We ran HSE06 on Pb3ZnS2Se2 in R3m, #160 (remark: doubtful: it includes the strain energy of another functional's geometry) and found that its heat of formation is -0.5 eV per atom.
We ran r2SCAN on Ga2In4P5As in P3m1, #156 and found that its heat of formation is -0.4 eV per atom.
When Pd5Sn2 in P4/mmm, #123 is calculated with mBEEF, the heat of formation is -0.6 eV per atom.
We ran r2SCAN on PtNi15 in P-6m2 and found that its heat of formation is 0.0 eV per atom.
When GaBi4Se7 in P-3m1, #164 is calculated with rVV10, the heat of formation is -0.4 eV per atom.
When YbRh3B2 in P6/mmm is calculated with PBEsol (remark: doubtful: two programs disagree under PBEsol), the heat of formation is -0.8 eV per atom.
We ran OFR2 on A15 Cr3Ru in Pm-3n, #223 and found that its heat of formation is 0.1 eV per atom.
We ran PBEsol on In3AlN3P in P3m1 and found that its heat of formation is -0.2 eV per atom.
When Hf2Mn3Ga in R-3m, #166 is calculated with vdW-DF-cx (remark: doubtful: it includes the strain energy of another functional's geometry), the heat of formation is -0.4 eV per atom.
When Ba2SrRuO6 in I4/m is calculated with MACE-MPA-0 (machine-learned potential), the heat of formation is -2.3 eV per atom.
We ran r2SCAN on CoVRhSe4 in Cm, #8 and found that its heat of formation is -0.6 eV per atom.
We ran HSE06 on Zr4TaGe3 in I4/mcm, #140 and found that its heat of formation is -0.8 eV per atom.